Within PET-OMat-S (machine-learned potential), ordered Hf₀.₅Zr₀.₅NiCuAl in P3m1, trigonal (m/n superlattice, m = 1, n = 1) is found to have an elastic Debye temperature of 383.5 K.
Within PET-OMat-S+D3(BJ) (machine-learned potential), Cs₂AuCuTeSe in Cm, monoclinic (m/n superlattice, m = 1, n = 1) is found to have an elastic Debye temperature of 103.5 K.
Within vdW-DF-cx, wurtzite GaN in P6₃mc, hexagonal is found to have an elastic Debye temperature of 614.1 K. When it is measured, the Debye temperature is 600 K (298 K).
W4BC in P2/c (1 + 1 superlattice) was studied in PET-MAD-S 1.6 (machine-learned potential), where its elastic Debye temperature equals 429.2 K.